DFT results

* NiMo₃Sc₂ (R3̄m): r²SCAN theoretical density 7.12 g/cm^3, cohesive energy 5.01 eV atom⁻¹, DOS at E_F 0.774 per eV per atom
* MgZn3 (Pm-3m): GGA-PBEsol theoretical density 5.89 g/cm^3, decomposition energy (negative if stable) 85 meV atom⁻¹, DOS at E_F 0.31 per eV per atom
* BaLiN (P4/nmm): r2SCAN+rVV10 theoretical density 4.43 g/cm^3, decomposition energy (negative if stable) 162 meV atom⁻¹, cohesive energy 3.30 eV atom⁻¹
* bixbyite Ti₂O₃: r2SCAN+U theoretical density 4.32 g/cm^3, decomposition energy (negative if stable) -44 meV atom⁻¹; vs experiment: Ti2O3 (R-3c): density 4468 kg/m³
* InLuO₃ (R3̄): r²SCAN theoretical density 8.51 g/cm^3, decomposition energy (negative if stable) 45 meV atom⁻¹, cohesive energy 5.86 eV atom⁻¹; vs experiment: InLuO3 (P63cm): density 8.3 g/cm³
* CdSrO₂ (P3m1): r²SCAN theoretical density 5.69 g/cm^3, decomposition energy (negative if stable) 83 meV atom⁻¹, cohesive energy 4.18 eV atom⁻¹
* InBi₂Te₄ (R3̄m): optB86b-vdW theoretical density 7.45 g/cm^3, DOS at E_F 0.568 per eV per atom
* Bi₂Th (P4/nmm): r2SCAN+rVV10 theoretical density 11.30 g/cm^3, decomposition energy (negative if stable) -55 meV atom⁻¹, cohesive energy 4.47 eV atom⁻¹, DOS at E_F 0.35 per eV per atom
* AlW₂Si₃ (P4mm): r²SCAN theoretical density 9.59 g/cm^3, decomposition energy (negative if stable) 11 meV atom⁻¹, cohesive energy 5.86 eV atom⁻¹, DOS at E_F 0.32 per eV per atom
* In₂SbSe₂ (C2/m): r2SCAN+rVV10 theoretical density 5.98 g/cm^3, decomposition energy (negative if stable) 13 meV atom⁻¹, cohesive energy 3.22 eV atom⁻¹
* ReCuO₄ (Cmcm): r2SCAN+U theoretical density 6.20 g/cm^3, decomposition energy (negative if stable) 10 meV atom⁻¹; vs experiment: ReCuO4 (phase not stated): density 5.7 g/cm³
* Li4Ag2Te3 (P-3m1): r2SCAN+D4 theoretical density 4.98 g/cm^3, decomposition energy (negative if stable) 19 meV atom⁻¹
* Bi₂O₂S (Pnnm): r²SCAN theoretical density 8.87 g/cm^3, decomposition energy (negative if stable) -29 meV atom⁻¹, cohesive energy 3.68 eV atom⁻¹
* BeHfAs₂ (P3m1): r2SCAN+rVV10 theoretical density 7.48 g/cm^3, decomposition energy (negative if stable) 61 meV atom⁻¹, cohesive energy 4.80 eV atom⁻¹, DOS at E_F 0.14 per eV per atom
* Sn₂AsTe (R3̄m): r²SCAN theoretical density 6.63 g/cm^3, cohesive energy 3.03 eV atom⁻¹, DOS at E_F 0.561 per eV per atom
* Mn₂CrLi₈Si₆F₆ (I4/mmm): r²SCAN theoretical density 3.57 g/cm^3, cohesive energy 4.16 eV atom⁻¹
* Sc2TcCu (Pmma): r²SCAN theoretical density 6.15 g/cm^3, decomposition energy (negative if stable) 56 meV atom⁻¹, cohesive energy 4.76 eV atom⁻¹, DOS at E_F 0.74 per eV per atom
* Bi₄Ta₁₆Y₄Sb₅O₄ (Cmmm): r2SCAN+rVV10 theoretical density 12.18 g/cm^3, cohesive energy 6.49 eV atom⁻¹, DOS at E_F 0.547 per eV per atom
* SnSbP (Pbam): r2SCAN+rVV10 theoretical density 5.40 g/cm^3, decomposition energy (negative if stable) 26 meV atom⁻¹, cohesive energy 3.29 eV atom⁻¹
* Ca2V2O7 (P21/c): r2SCAN+U theoretical density 3.01 g/cm^3, decomposition energy (negative if stable) 24 meV atom⁻¹
* InCaO₂ (R3̄m): r²SCAN theoretical density 5.44 g/cm^3, decomposition energy (negative if stable) 351 meV atom⁻¹, cohesive energy 4.57 eV atom⁻¹, DOS at E_F 0.26 per eV per atom
* TlInF6 (R-3): r²SCAN theoretical density 5.93 g/cm^3, decomposition energy (negative if stable) 21 meV atom⁻¹, cohesive energy 3.60 eV atom⁻¹
* DyCsSb₂Te₅ (Pnma): r2SCAN+rVV10 theoretical density 5.94 g/cm^3, decomposition energy (negative if stable) 37 meV atom⁻¹
* AuNa₄O (Cmcm): optB86b-vdW theoretical density 3.72 g/cm^3, decomposition energy (negative if stable) 75 meV atom⁻¹, DOS at E_F 0.21 per eV per atom
* TiAg₂O₃ (C2/c): r2SCAN+U theoretical density 6.41 g/cm^3, decomposition energy (negative if stable) 13 meV atom⁻¹
* Ag₂CuGe₂Si₃P₆ (I4̄2m): r²SCAN theoretical density 4.48 g/cm^3, decomposition energy (negative if stable) 36 meV atom⁻¹, cohesive energy 3.84 eV atom⁻¹
* Ru₄ZrSc₃ (Im3̄m): SCAN theoretical density 7.99 g/cm^3, DOS at E_F 0.60 per eV per atom
* ordered Ta₀.₅Nb₀.₅N (P6₃/mmc): r²SCAN theoretical density 11.64 g/cm^3, decomposition energy (negative if stable) 19 meV atom⁻¹, cohesive energy 7.33 eV atom⁻¹, DOS at E_F 0.11 per eV per atom
* CuAg₂O₄ (P2₁/c): r2SCAN+U theoretical density 6.85 g/cm^3
* In₄O₁₁N₂ (C2): r2SCAN+rVV10 theoretical density 5.07 g/cm^3, cohesive energy 4.17 eV atom⁻¹
* BaNi4 (P-3): GGA-PBEsol theoretical density 6.46 g/cm^3, decomposition energy (negative if stable) 70 meV atom⁻¹, DOS at E_F 1.53 per eV per atom
* Mo₃V₂O₁₄ (Pmn2₁): r2SCAN+U theoretical density 3.95 g/cm^3, decomposition energy (negative if stable) 24 meV atom⁻¹